a-InGaZnO₄ at a low density of 5.53 g/cm³, O atom (bonded to 3 Ga; 2.73 Å from the defect) at an O vacancy holding two H (charge +2; as one H on metal and a hydroxyl; the missing O was bonded to 1 In and 2 Ga; nearest metals Ga at 1.7 Å, In at 2.2 Å, Ga at 2.5 Å, Zn at 3.0 Å and Ga at 3.5 Å) by LAK on r2SCAN geometries (remark: such values missed their lab check; a learned potential made the glass) -> C_Q(¹⁷O) 4.49 MHz